Calculated properties

| Formula | Space group | Functional | Result |
|---|---|---|---|
| LiMgIrH$_{6}$ | F-43m, cubic | r²SCAN | volume per atom 8.0 A^3/atom |
| LiCuBeSe$_{2}$ | P-4m2, tetragonal | r²SCAN | magnetic moment 0.00 Bohr magnetons per atom |
| ScTaS2 | P-6m2 | r²SCAN | volume per atom 16.4 A^3/atom |
| Be$_{2}$B$_{3}$ | R-3m, rhombohedral | r2SCAN+rVV10 | density 2.35 g/cm3; formation energy ΔE$_{cp}$ relative to the most competing phases 75 meV/atom; cohesive energy 5.35 eV atom⁻¹; electronic DOS g(E$_{F}$) 0.10 per eV per atom |